* Pm3DyO6 (space group R-3): r²SCAN valence-band hole effective mass within the ab plane 5.3 m_0, hole effective mass along c 17 m_0